r2SCAN meta-GGA run on alpha-TeO2 (space group P41212), interstitial Ag (remark: the spin is unsure; a lower state may be missing) finished: number of unpaired electrons in the +3 charge state = 0.0, number of unpaired electrons in the +2 charge state = 1, number of unpaired electrons in the +1 charge state = 0.0, number of unpaired electrons in the -1 charge state = 0.0, m_loc(Ag), q = +2, PAW-sphere projection = 0.35 μB
r²SCAN+rVV10 run on amorphous SiO2 with a surface OH density of 4.1 nm⁻², reaction O-H* + O-As(NMe2)2* → (O)2As(NMe2)* + HNMe2 (later ligand exchange; following O-H* + As(NMe2)3 → O-As(NMe2)2* + HNMe2; the grafted As is bonded to one O of the surface), computational cell spanning 1.45 nm^2 (remark: one patch of a glass that a learned potential made; the saddle covers only part of the step) finished: change in outward dipole moment per cell from the initial surface to the transition state = 0.36 e Å